Within hybrid DFT (HSE06), the (11-20) surface of Ga2Mo3VC2 (#156) (6.0 Å film) is found to have a calculated Eg of 0.00 eV. Within vdW-DF-C09, Bi3Pd8Sr4Sb (#42) (remark: doubtful: it includes the strain energy of another functional's geometry) is found to have an E_mix (ref. SrPd2Bi and SrPd2Sb, both Pmmn) of 0.746 meV per atom. Within rev-vdW-DF2, the (010) surface of Ga5AlN3Sb3 (Cm) (16.7 Å film) (remark: doubtful: it includes the strain energy of another functional's geometry) is found to have a γ_surf of 0.41 J m-2. Within GAM, the (001) surface of ScZrGe (P4/nmm) (15.0 Å film) is found to have a γ_surf of 0.76 J m-2. RuCoEuSi2 (#119) was studied in DFT (PBEsol), where its density ρ equals 7.703 g/cm³, its nearest-neighbor distance averaged over all atoms equals 2.477 angstrom, its mean separation ⟨d⟩ between ruthenium and its 4 closest neighbors equals 2.315 angstrom and its mean separation ⟨d⟩ between cobalt and its 4 closest neighbors equals 2.315 angstrom. The (001) surface of InCuAu3 (#14) (8.3 Å film) was studied in r²SCAN+SOC (remark: doubtful: it includes the strain energy of another functional's geometry), where its γ_surf equals 0.90 J m-2. ZnAgHf (#107) was studied in hybrid DFT (HSE06) (remark: doubtful: it includes the strain energy of another functional's geometry), where its formation enthalpy equals -0.02 eV atom⁻¹. Within DFT (r2SCAN), the (110) surface of PtIr3 (#123) (5.8 Å film) is found to have a nearest-neighbor distance averaged over all atoms of 2.654 angstrom, a vertical distance between the film's topmost and bottommost nuclei of 3.821 angstrom and a minimum atomic pair distance r_min of 2.632 angstrom. Within TPSS, Pb5SSe3Te (#107) (remark: doubtful: it includes the strain energy of another functional's geometry) is found to have a formation enthalpy of -0.53 eV atom⁻¹. The (001) surface of AlCo8 (#139) (3.5 Å film) was studied in EAM (force field), where its γ_surf equals 2.00 J m-2. Within DFT (r2SCAN), Ga4NP2As (Pm) is found to have an a-axis length of 6.098 angstrom, a lattice parameter b of 3.713 angstrom and a unit-cell edge length c of 6.460 angstrom. A neutral In vacancy in PdAu3Cu2In3 (P-62m) (27-atom cell, from the pure elements) was studied in PET-MAD-S 1.6 (machine-learned potential), where its formation energy E_f equals 1.02 eV. Ta3S4 (P63/m) was studied in GAM, where its DOS within ~0.4 eV of EF equals 0.356 states/eV per atom. Within r²SCAN+rVV10, Pt substituting for Pd (Pt(Pd)) in Al4Au3PdY2 (#115) (1 in 4) (remark: doubtful: it includes the strain energy of another functional's geometry) is found to have a substitution energy E_sub of -0.48 eV. Sn2Mn2Cu (#51) was studied in PET-OMat-S (machine-learned potential), where its B0 equals 76 GPa. A neutral native Al interstitial (Al(i)) in Al2Pt3La (#191) (36-atom cell) was studied in HISS, where its DOS within ~0.4 eV of EF equals 0.292 states/eV per atom. Within DFT (r2SCAN), RuMo5Nb6 (#71) is found to have a V/N of 16.5 Å³/atom. TlHgInCl6 (P312) was studied in hybrid DFT (HSE06), where its calculated Eg equals 3.63 eV. A neutral Ta vacancy in Ti2TaNbC3 (R3m) (28-atom cell) was studied in DFT (r2SCAN), where its DOS within ~0.4 eV of EF equals 0.487 states/eV per atom. Within HSE03, a neutral Ti monovacancy (V(Ti)) in TiIn2CaO6 (#146) (40-atom cell) is found to have a calculated largest Eg near the Fermi energy of 2.236 eV, a calculated HOMO-LUMO gap of 0.358 eV, a net μ_spin per cell of 4 μB and a max. atomic spin moment ms of 0.616 μB. Within DFT-LDA, Te substituting for S (Te(S)) (site 2 of 2) in Cu2MgSiS3Se (#8) (1 in 12) (remark: doubtful: it includes the strain energy of another functional's geometry) is found to have a substitution energy E_sub of 1.56 eV. Within DFT (r2SCAN), a neutral Pt-on-Si antisite (Pt(Si)) in PtZr2Si2 (#71) (35-atom cell) is found to have a DOS within ~0.4 eV of EF of 0.513 states/eV per atom. Within BEEF-vdW, SnV (#139) is found to have a DOS within ~0.2 eV of EF of 0.807 states/eV per atom and an average Fermi velocity of 2.891 10⁵ m/s. Within DFT (r2SCAN), Tl substituting for Ga (next to 2 Ga, 6 Zn and 4 Zr) in Zr2Zn3Ga3 (Pmmm) (1 in 12) is found to have a DOS within ~0.4 eV of EF of 0.246 states/eV per atom.